DFT results

## Na₄SnO₄ (sodium orthostannate) (P-1, no. 2), +2% uniaxial strain along [001], other dimensions held
GGA-PBE results
average electron effective mass: 0.38 m0

## InAlN2 (P3m1)
GGA-PBE results
lowest zone-center optical phonon frequency (negative if imaginary): 144.4 cm^-1

## Al₇CoBi₄O₁₈ (P2, no. 3)
PBE+U results
cell length a: 7.772 Å
cell parameter along the b axis: 5.772 Å
unit-cell parameter c: 8.223 Å
lattice angle β of the conventional cell: 90.00 deg

## WReS2Se2 (P-6m2)
PBE+D3(BJ) results
magnetization M: 0.1 μ_B/atom

## Ti₂SrCaO₆ (Pmm2, no. 25), +2.25% uniaxial strain along [100]
rigid-ion Morse (force field) results
remark: doubtful
E_strained − E_unstrained: 3.275 meV/atom
uniaxial stress (tension positive): 3.859 GPa

## Ge2SiC (P3m1), +3% biaxial strain in the (0001) plane
GGA-PBE results
remark: doubtful
density of states N(E) averaged over approximately EF ± 0.2 eV: 0.103 states/eV per atom

## MoTeO₄ (Cmmm, no. 65)
GGA-PBEsol results
V/N: 13 Å³ per atom

## Cu (copper), at 16 GPa
r²SCAN+D3(BJ) results
density of states N(E) averaged over approximately EF ± 0.2 eV: 0.267 states/eV per atom
Fermi velocity averaged over the Fermi surface: 11.83 10⁵ m/s

## Hf2ZrS2Se4, sheet, +2.25% uniaxial strain in its plane, at right angles to a shortest lattice vector
HSE06@PBE results
computed energy gap: 1.7 eV

## Al₂PAs (R3m, no. 160), +3% uniaxial strain along [0001]
GGA-PBEsol results
E_strained − E_unstrained: 8.000 meV/atom
uniaxial stress (tension positive): 4.000 GPa

## MoWSn₂S₈ (Pmm2, no. 25), +3% uniaxial strain along [100], other dimensions held
LDA results
remark: doubtful: a control may not isolate what it is meant to, or may not be quite as described
density of states N(E) averaged over approximately EF ± 0.4 eV: 0.318 states/eV per atom

## ZrTi3Si4 (Pm)
vdW-DF-cx results
density of states N(E) averaged over approximately EF ± 0.2 eV: 0.302 states/eV per atom